First-principles data

wurtzite aluminum nitride, platinum replacing aluminum | DFT (r2SCAN) (remark: the spin is unsure) | unpaired electrons (charge -3) 0.0 | local moment on the Pt atom (charge +2, in its PAW sphere) 0.42 μB | local moment on the Pt atom (charge +1, in its PAW sphere) 0.86 μB | local moment on the Pt atom (charge 0, in its PAW sphere) 1.40 μB | local moment on the Pt atom (charge -1, in its PAW sphere) 1.02 μB | local moment on the Pt atom (charge -2, in its PAW sphere) 0.55 μB
single Co atom on unsupported pristine single-layer graphene at 6% equibiaxial tensile strain, at the relaxed adatom position | r2SCAN+rVV10 (remark: this method missed its lab check) | distance from the sheet's mid-plane 1.42 Å
reaction SnH2I2(g) + e⁻ → SnHI2⁻(g) + H(g) | PBE0-D3(BJ)//ωB97X-D3(BJ) (remark: not checked against measurements) | thermochemical threshold energy at 0 K -0.50 eV
amorphous 4:2:3 indium-gallium-zinc oxide, Zn atom (bonded to 4 O; 3.49 Å from the defect) at an O vacancy holding one H (charge +1; as H on metal; the missing O was bonded to 1 In, 1 Ga and 2 Zn; nearest metals Ga at 1.7 Å, Zn at 2.1 Å, In at 2.5 Å, Zn at 2.8 Å and Zn at 3.5 Å) | LAK on r2SCAN geometries (remark: such values missed their lab check; a learned potential made the glass) | quadrupole coupling C_Q of ⁶⁷Zn 5.0 MHz
hydroxylated α-Al2O3(0001), with 15.3 bridging OH per nm², C atom (in C4H10Ga; bonded to 2 H, C and Ga; one of 2 alike) of the adsorbed product of the step O-H* + GaEt3 → O-GaEt2* + C2H6, coverage 0.73 per nm² | r2SCAN+rVV10 (remark: the product may have lower forms) | shortest bond length C-H 1.09 Å | longest bond length C-H 1.10 Å | bond length C-C 1.53 Å | bond length C-Ga 1.99 Å | height above the adsorbate-free surface's top heavy atom 2.7 Å
POF3(ads) → PF2O(ads) + F(ads) on the Rh(211) surface | harmonic transition-state theory on rev-vdW-DF2 (remark: this method missed its lab check on barriers) | log10 of the forward rate constant in s⁻¹ (200 °C) 10.8 | log10 of the forward rate constant in s⁻¹ (300 °C) 11.1 | log10 of the forward rate constant in s⁻¹ (400 °C) 11.4 | log10 of the backward rate constant in s⁻¹ (300 °C, per site at unit coverages) 1.8 | log10 of the reaction probability per collision from the gas (300 °C) 0.0
intermediate of the gas-phase reaction Al(CH3CH(CH3)O)(CH3)2 + SiH(OSiH3)3 → Al(Si(OSiH3)3)(CH3)2 + CH3CH(CH3)OH, singlet, whose only reacting bonds are the old Al-O and the new H-O; second reactant: a molecular model of a hydride; surface modeled: silica | ωB97X-D3(BJ) | H-O distance (bond that the reaction forms) 1.02 Å | H-O Mayer bond order (bond that the reaction forms) 0.76
C substituting for Si at the coincidence interface of tetragonal WSi2(110) with Ti-terminated TiN(111), one solute atom per 0.71 nm², matched at 4:9 surface cells, rotated by 0.2°, TiN strained by 1.2% and 0.4% | DFT-PBEsol (remark: not checked against measurements; an idealized interface, with no sites tried inside the TiN; the solute relaxes over 1 Å off that site) | segregation energy from a substitutional site in bulk WSi2 (negative if bound) (most stable site) -1.75 eV
tetragonal (P42/nmc) Hf0.5Zr0.5O2 with La on 6.25% of the cation sites, Sc on 6.25% of the cation sites and compensating vacancies on 3.12% of the O sites, stress-free, one quasi-random Hf14Zr14La2Sc2O62 cell | r2SCAN+rVV10 (remark: not checked against measurements; the tetragonal cell is distorted, and is tetragonal only on average) | mean optical permittivity 4.85
InGaZnO4 in a low-density amorphous state at 4.75 g/cm³, O atom (bonded to 1 In and 2 Ga; 3.36 Å from the defect) at interstitial H (charge -1; as a hydroxyl; nearest metals Ga at 2.3 Å, In at 2.6 Å, Zn at 3.0 Å, Ga at 3.1 Å and In at 3.1 Å) | HSE06 on r2SCAN geometries (remark: such values missed their lab check; a learned potential made the glass; metals trap two of the electrons, and in HSE06 such forms are almost never as stable as charge +1) | quadrupole coupling C_Q of ¹⁷O 5.56 MHz
non-crystalline In-Zn oxide of metal composition In:Zn = 1:1, Zn atom (bonded to 4 O; 2.05 Å from the defect) at an O vacancy (charge +2; the missing O was bonded to 2 In and 2 Zn; nearest metals Zn at 2.1 Å, In at 2.3 Å, In at 2.5 Å, Zn at 3.0 Å and Zn at 3.1 Å) | LAK on r2SCAN geometries (remark: such values missed their lab check; a learned potential made the glass) | quadrupole coupling C_Q of ⁶⁷Zn -17.3 MHz
SnCl2⁺ + H2O + 2e⁻ channel in electron ionization of gas-phase SnCl2(OH2) | r2SCAN-D4//ωB97X-D3(BJ) (remark: not checked against measurements) | thermochemical threshold energy at 0 K 10.50 eV
interstitial H in amorphous Ga-Zn oxide (Ga:Zn = 2:1), charge -1, as a hydroxyl whose O is bonded to Zn at 2.03 Å, Ga at 2.04 Å, Zn at 2.15 Å, with the next O 2.28 Å from H | DFT (r2SCAN) (remark: a learned potential made the glass; this method's wavenumbers just missed their lab check) | harmonic O-H stretch wavenumber 3685 cm-1 | O-H bond length 0.970 Å | Bader charge of H 0.59 e
the reaction CH2C(C)CH2* + O* → CH2C(C)CH* + OH* on Ru(10-15) | rev-vdW-DF2 | C-H distance in the transition state (breaking bond) 1.50 Å | H-O distance in the transition state (forming bond) 1.17 Å | magnitude of the transition state's imaginary frequency (rigid slab) 1360 cm-1 | net Bader charge on the adsorbate in the transition state -1.46 e | zero-point correction to the forward barrier -0.17 eV
gaseous B(NH3)⁺, cation of: ammineboron | ωB97M-V//ωB97X-D3(BJ) | ground-state spin multiplicity 1
β-silicon nitride, oxygen replacing nitrogen complexed with magnesium replacing silicon, net charge 0, electron spin 1/2, host N site with 3 bonds to Si averaging 1.74 Å, symmetry close to C1 | hybrid DFT (HSE06) | net spin on all the Mg atoms 0.00 electrons | net spin on all the N atoms 0.99 electrons | net spin on all the O atoms 0.00 electrons | net spin on all the Si atoms 0.01 electrons
loss of one H atom from adsorbed CH2N to the surface, forming HCN* and H*, on Si-terminated NiSi2(111) | rev-vdW-DF2 (remark: the barrier may be too low, as DFT didn't follow the whole path) | C-H distance in the transition state (breaking bond) 2.07 Å | magnitude of the transition state's imaginary frequency (rigid slab) 299 cm-1 | net Bader charge on the adsorbate in the transition state -0.90 e | zero-point correction to the forward barrier -0.18 eV
the aqueous cleavage of the Al-O bond of Al(OH)2(H2O)-OAl(OH)2(H2O) (a cluster model of Al2O3) by H2O2 (keeping its O-O bond), 3 further explicit waters, etchant at 1 mol/L, a path on which the metal first binds the new group | ωB97M-V/C-PCM//B3LYP-D4 (remark: this method missed its lab check; includes the metal's uptake of water; the metal may hold too few waters; forms with a further bridge, which can be much lower, were left out) | Gibbs energy of the product complex relative to the separated reactants (25 °C) 3.5 kJ/mol
non-crystalline In-Zn oxide of metal composition In:Zn = 1:5, Zn atom (bonded to 3 O; to 4 O without the defect; 2.80 Å from the defect) at an O vacancy holding one H (charge +1; as H on metal; the missing O was bonded to 4 Zn; nearest metals Zn at 1.9 Å, Zn at 2.0 Å, Zn at 2.0 Å, Zn at 2.8 Å and Zn at 3.1 Å) | DFT (r2SCAN) (remark: not checked against measurements; a learned potential made the glass; without the cell's charged background, about 0.2 eV higher per unit of positive charge; with the core hole its sign may differ) | initial-state Zn 1s binding-energy shift (relative to its element's mean in the defect-free film) 0.77 eV | initial-state Zn 1s binding-energy shift (relative to the same atom without the defect) 0.63 eV
bare Mo(110) surface versus an amorphous Si3N4 surface with 4.3 NH2 per nm² and 4.3 NH per nm², initial uptake of MoOF4 after the inhibitor acetylacetone (enol) (100 Pa; a layer with a one-molecule gap in each cell wherever it stays), precursor gas at 10 Pa | transition-state theory on rev-vdW-DF2//r2SCAN+rVV10 (no better than guessing on published processes) (remark: this method missed its lab check on sticking probabilities; first steps on ideal surfaces, not a film's selectivity; one patch of a glass that a learned potential made; the slab has a lower form; this approach missed its lab check on selectivity; uptake on Mo(110) may be too high) | log10 of the uptake rate on Mo(110) over that on Si3N4 (250 °C) 0.0 | log10 of the uptake rate on Mo(110) over that on Si3N4 (400 °C) 0.1
hexagonal La2O3 (space group P-3m1), Co on La's site, in its lowest form at each charge | DD-r2SCAN (remark: the supercell may bias an open shell's anisotropy; not checked against measurements) | lowest principal value of the elastic dipole (positive if it expands the crystal) (charge -1, Fermi level at the valence band top) -5.5 eV | middle principal value of the elastic dipole (positive if it expands the crystal) (charge -1, Fermi level at the valence band top) -5.4 eV | highest principal value of the elastic dipole (positive if it expands the crystal) (charge -1, Fermi level at the valence band top) 0.2 eV
Si substituting for Al at the coincidence interface of Al3Sc(111) with O-terminated α-quartz SiO2(0001), one solute atom per 0.87 nm², matched at 3:4 surface cells, rotated by 30°, SiO2 strained by 1.7% and 1.7% | DFT (r2SCAN) (remark: not checked against measurements; an idealized interface, with no sites tried inside the SiO2; the partner has distorted; a lower structure may exist) | segregation energy from a substitutional site in bulk Al3Sc (negative if bound) (most stable site) -0.68 eV
boron-doped wurtzite AlN (4.17% of cation sites), cell and ions relaxed to zero stress, one Al46B2N48 SQS cell, single ferroelectric domain | DFT (LDA) (remark: not checked against measurements) | piezoelectric constant e33 1.62 C/m² | piezoelectric constant e31 -0.65 C/m² | piezoelectric constant e15 -0.33 C/m² | piezoelectric constant e31,f of a clamped film -1.14 C/m²
two-atom system of uncharged B and Te in free space, energies in the center-of-mass system, collision at zero impact parameter, lowest state found | scalar-relativistic ωB97M-V (remark: not checked against measurements) | distance of closest approach (at 1000 eV) 0.4067 Å | distance of closest approach (at 3000 eV) 0.2561 Å
BHF + F⁺ + 2e⁻ channel in the electron ionization of gas-phase BHF2 | PBE0-D3(BJ)//ωB97X-D3(BJ) (remark: not checked against measurements) | thermochemical threshold energy at 0 K 24.66 eV
bare Si(100) slab with p(2×2) dimer buckling, F atom (bonded to Si of the surface) of reacted SiMe3F (split into C3H9Si (on Si) and F (on Si)), coverage = 0.85/nm2 | r2SCAN ΔSCF on r2SCAN+rVV10 geometries (remark: its lab check passed, but had no case like this; other products may be lower) | core-level F 1s binding energy (from the vacuum level of the adsorbate-free surface, calibrated to one measured line) 690.47 eV
TiAlN2 (space group I4_1/amd, #141), platinum replacing titanium, ordered phase of the alloy | DFT (r2SCAN) (remark: not checked against measurements) | solution energy (against bulk Pt and bulk Ti) 6.89 eV
neutral Si–N hydrolysis of Si(OH)3-NH2 (Si3N4 cluster model) in water, no further explicit waters, etchant at 1 mol/L, associative path | r2SCAN-D4/SMD//B3LYP-D4 (remark: this method missed its lab check; the change with temperature is unreliable; ωB97M-V's Si-N barriers are far below those from measured etch rates) | log10 of the Eyring rate per bond in s⁻¹ (80 °C, in pure water) 0.7 | log10 of the Eyring rate per bond in s⁻¹ (160 °C, in pure water) 2.1
substitution equilibrium [Ge(OH)6]²⁻ + C3H4O4 ⇄ [Ge(C3H2O4)(OH)4]²⁻ + 2 H2O in aqueous medium, ligand, in any protonation state: malonate | DLPNO-CCSD(T)/CBS//B3LYP-D4 plus ωB97M-V/SMD solvation with no outer waters (remark: not checked against measurements, and ωB97M-V/SMD's mean absolute error on binding constants is 8.1 log units) | log10 of the equilibrium constant at 25 °C 23.6
gas-phase reaction RuO4 + Si(OH)(OSiH3)3 → RuO3(OSi(OSiH3)3)(OH), second reactant: a molecular model of a lone silanol; surface modeled: silica | ωB97M-V//ωB97X-D3(BJ) (remark: not checked against measurements; a species has a lower, rearranged form) | reaction enthalpy at 298 K 95.5 kJ/mol | Gibbs energy of reaction at 100 °C and 1 bar 165.6 kJ/mol | Gibbs energy of reaction at 200 °C and 1 bar 184.7 kJ/mol | Gibbs energy of reaction at 300 °C and 1 bar 203.7 kJ/mol | Gibbs energy of reaction at 400 °C and 1 bar 222.5 kJ/mol
hydrogenated a-SiCN containing 39 atom % H (Si36N22C28H54 supercell), reaction Si-N + H2 → Si-H + H-N of one molecule with one Si-N bond, at one 1.73 Å bond picked as typical, with the attacked Si bonded to 2 N and 2 C, and the leaving N to 1 H and 2 Si at angles of 121° and 123° to the bond, in the product | r2SCAN+rVV10 (remark: the glass is a bond-switching model) | Bader charge of the attacked Si 2.83 e | Bader charge of the leaving N -1.64 e | Bader charge of the molecule's attacking H -0.67 e | Bader charge of the transferred H 0.44 e
adsorbate-free cubic-phase TaN(100) with structural distortion, surface N atom (bonded to 4 Ta, and to C of the adsorbate; 0.5 Å above the adsorbate-free surface's top heavy atom) beside reacted hexafluorobutadiene (split into C4F2 (on N and Ta) and 4 × F (on Ta)), coverage = 0.65/nm2 | r2SCAN ΔSCF on r2SCAN+rVV10 geometries (remark: its lab check passed, but had no case like this; the thin slab distorts; the surface is metastable, as it has a lower form; the slab is probably too thin, so it may be 0.4 eV off; other products may be lower) | core-level N 1s binding energy (from the Fermi level, calibrated to one measured line) 398.39 eV | core-level N 1s binding-energy shift (relative to the substrate's own line) -0.03 eV | initial-state part of the N 1s shift (relative to the substrate's own line) -0.37 eV | final-state (screening) part of the N 1s shift (relative to the substrate's own line) 0.34 eV